{"formula": "InPS4", "sg": "I-4, no. 82", "xc": "r2SCAN meta-GGA", "E_f [eV per atom]": -0.52}
{"formula": "Ba6SnPbO2", "sg": "Fm-3m, no. 225", "xc": "PBE0", "calculated band gap [eV]": 0.49}
{"formula": "TaNbMo2S8", "sg": "Pm", "case": "-1.2% uniaxial strain along [010]", "xc": "GFN1-xTB (tight binding)", "average volume per atom [A^3/atom]": 16.4}
{"formula": "GeSi2N4", "sg": "Cc, no. 9", "case": "(010) plane strained biaxially by +1%", "xc": "HSE06@PBE", "calculated band gap [eV]": 4.42}
{"formula": "KZn2Ga", "sg": "F-43m, no. 216", "xc": "GGA-PBEsol", "electronic DOS in a window of about ±0.2 eV centered on the Fermi energy [states/eV per atom]": 0.435, "mean magnitude of the group velocity on the Fermi surface [10⁵ m/s]": 7.749}
{"formula": "Zn3SSe2", "sg": "Cmc21", "case": "-4.5% biaxial strain in the (100) plane", "xc": "GGA-PBEsol", "calculated band gap [eV]": 1.67}
{"formula": "ZnGeTi2O6", "sg": "R3, no. 146", "xc": "r2SCANh", "calculated Eg (direct) [eV]": 2.862}
{"formula": "Ru6Rh7Co", "sg": "P3m1, no. 156", "case": "(0001) plane strained biaxially by +1%", "xc": "GGA-PBE", "average volume per atom [A^3/atom]": 13.9}
{"formula": "Al5Co2MnNi2", "sg": "P4/mmm, no. 123", "xc": "MACE-MPA-0 (machine-learned potential)", "softest optical mode frequency at q = 0 (negative if unstable) [cm-1]": 93.19}
{"formula": "δ-Pd2Al3", "case": "(11-20) plane strained biaxially by +1.5%", "xc": "GGA-PBEsol", "remark": "doubtful", "E_strain [meV/atom]": 5.180}
{"formula": "AlB7As8", "sg": "P-6m2, no. 187", "xc": "PBE+D3(BJ)", "hole effective mass (harmonic mean over directions) [mₑ]": 0.377}
{"formula": "ordered Ge0.25Si0.75O2", "sg": "C2, no. 5", "case": "+1.6% (001) biaxial strain, out-of-plane dimension fixed", "xc": "DFT-LDA", "calculated band gap [eV]": 4.80}
{"formula": "HfNi2Si2", "sg": "I4/mmm, no. 139", "xc": "GGA-PBE", "cell length a [Å]": 3.753, "lattice constant c [Å]": 9.688, "theoretical density [g cm⁻³]": 8.570, "mean nearest-neighbour distance [Å]": 2.391, "minimum first-shell distance around Si [Å]": 2.266, "d_max from Si to its first coordination shell [Å]": 2.304}
{"formula": "InScZnO4", "sg": "R3m, no. 160", "xc": "SevenNet-l3i5 (machine-learned potential)", "remark": "without LO-TO splitting", "highest phonon wavenumber at q = 0 (without LO–TO splitting) [cm-1]": 586}
{"formula": "Ag4WO4", "sg": "I4/mmm", "xc": "DFT-LDA", "E_f [eV per atom]": -0.85}
{"formula": "zirconium diselenide", "sg": "P-3m1, no. 164", "xc": "DFT-LDA", "remark": "doubtful: it includes the strain energy of another functional's geometry", "E_f [eV per atom]": -1.39}